Calculated properties

## amorphous In-Ga-Zn oxide (In:Ga:Zn = 2:1:1), 18 Zn atoms, defect-free, quenched sample 2
r²SCAN results
remark: such values missed their lab check; a learned potential made the glass
average absolute nuclear quadrupole coupling constant C_Q of ⁶⁷Zn across all sites: 24.2 MHz
magnitude of the ⁶⁷Zn quadrupole coupling constant C_Q averaged over the 13 atoms with 4 O nearest neighbors: 23.1 MHz

## hydroxylated ZrO2(-111) in the monoclinic phase, with 4.5 bridging OH/nm², reaction [C4H10O3P]H* + Ru(EtCp)2 → [C4H10O3P]Ru(EtCp)* + EtCpH (Ru(EtCp)2 = bis(ethylcyclopentadienyl)ruthenium) at a full inhibitor layer of butylphosphonic acid (bound by BuPO3H2 + OH* → PC4H10O3* + H2O; 4.5 per nm²), less one molecule per cell,, 1.33 nm² cell
HSE06-D3(BJ)//r²SCAN+rVV10 results
remark: not checked against measurements; the reference layer relaxed to a lower form
reaction energy with the products still adsorbed, referenced to the separated reactants: 1.24 eV
reaction energy from the separated reactants to the separated products: 2.16 eV

## amorphous In-Ga-Zn oxide (In:Ga:Zn = 1:3:6), O atom (bonded to 1 In and 2 Zn at 1.92 to 2.08 Å), defect-free, quenched sample 2
LAK on r²SCAN geometries results
remark: such values missed their lab check; a learned potential made the glass
¹⁷O quadrupole coupling constant (C_Q): 4.93 MHz

## ZnInGaO4 [R3m], Cr on In's site, ordered model, neutral, 3 unpaired electrons, 1e20 defects/cm³, averaged over directions
PBEsol (partly with r²SCAN force constants) + T-matrix and Boltzmann transport results
remark: the same calculation in r2SCAN missed its lab check; leaves out scattering by the defect's spin or reorientation; the real, disordered material conducts heat much less well
lattice thermal conductivity κ_L at 200 K: 36.8 W/m·K
lattice thermal conductivity κ_L at 400 K: 15.4 W/m·K
lattice thermal conductivity κ_L at 600 K: 9.69 W/m·K

## amorphous indium gallium zinc oxide with an atomic ratio of In:Ga:Zn = 4:1:1, O atom (bonded to 3 In and 1 Ga; 3.33 Å from the defect) at an O vacancy (charge +2; the missing O was bonded to 2 In and 2 Zn; nearest metals In at 2.0 Å, Zn at 2.4 Å, In at 2.7 Å, Zn at 2.8 Å and In at 3.4 Å)
HSE06 on r²SCAN geometries results
remark: such values missed their lab check; a learned potential made the glass; includes a lasting rearrangement of the glass; the sign means little, as η is near 1
¹⁷O quadrupole coupling constant (C_Q): 2.87 MHz

## gas-phase reaction NbOCl3 → NbOCl2 + Cl
a collision-limit estimate on ωB97M-V//PBE0-D3(BJ) with Lindemann falloff results
remark: not checked against measurements
log10 of the upper-bound first-order rate constant (s⁻¹) at 300 °C under 100 Pa of N2: -22.4

## gaseous CrI3, name: chromium triiodide
ωB97M-V//ωB97X-D3(BJ) results
remark: not checked against measurements; probably a little low, as the bonds to iodine come out too short
EA_v: 3.78 eV

## a-SiO2 with an OH site density of 4.1 sites/nm², reaction [C3H8Si]H* + RuO4 → [C3H8Si]ORuO2(OH)* at a full inhibitor layer of (dimethylamino)trimethylsilane (bound by SiMe3(NMe2) + H* → SiC3H9* + C2H7N; 2.8 per nm²), 1.45 nm² cell, gas at 10 Pa
transition-state theory on optB88-vdW//r²SCAN+rVV10 results
remark: not checked against measurements; an unconfirmed saddle; one patch of a glass that a learned potential made; the product can fall back, so it assumes a further step that takes 1 s; the slab has a lower form; with estimated vibrations
log10(net TOF / s⁻¹) at 150 °C, without competing reactions: -8.5
log10(net TOF / s⁻¹) at 250 °C, without competing reactions: -7.3
log10(net TOF / s⁻¹) at 350 °C, without competing reactions: -7.9

## bare Mo(110), surface Mo atom (bonded to 10 Mo, and to Ta of the adsorbate; 0.1 Å above the adsorbate-free surface's top heavy atom) beside reacted Ta(NMe2)5 (split into C8H24N4Ta (on Mo) and C2H6N (on Mo)), coverage 0.89 per nm²
r²SCAN on r²SCAN+rVV10 geometries results
remark: other products may be lower
ground-state Bader charge of Mo: -0.09 e
Bader atomic charge q(Mo) in the core-hole final state, hole charge counted: -0.56 e

## Si(100)-(2×1) passivated with one Cl per dimer atom (two per dimer), etch step (*Ge)SiCl3 + Cl2(g) → *GeCl + SiCl4(g) (Cl2 breaking the last Si-Ge back bond; once the site has reacted with 2 Cl2; Ge in place of three of the site's Si neighbours), 1.18 nm² cell
ωB97M-V//r²SCAN+rVV10 results
remark: not checked against measurements; includes the strain of a crowded layer
reaction energy from the separated reactants to the separated products: -3.85 eV

## gas-phase abstraction Ru(EtCp)2 + CH3 → Ru(cyclo[C(CH2CH2)CHCHCHCH])(EtCp) + CH4
transition-state theory with Eckart tunneling on r²SCAN-D4//ωB97X-D3(BJ) results
remark: not checked against measurements
log₁₀[k_∞(100 °C)/(cm³ molec⁻¹ s⁻¹)]: -18.0
log₁₀[k_∞(200 °C)/(cm³ molec⁻¹ s⁻¹)]: -17.2
log₁₀[k_∞(300 °C)/(cm³ molec⁻¹ s⁻¹)]: -16.5
log₁₀[k_∞(400 °C)/(cm³ molec⁻¹ s⁻¹)]: -15.9

## N substituting for one Si atom at a depth of 0.6 Å in Si-terminated C54 TiSi2(111), axes a < b < c, N relaxes off the site
rev-vdW-DF2 results
remark: this method missed its lab check on pure metals; the clean surface is partly reconstructed; metastable, as a structure with a displaced host atom lies lower; reference state: metastable, as a structure with a displaced host atom lies lower
ΔE_seg (this site minus the equivalent site at 4.4 Å depth): -1.74 eV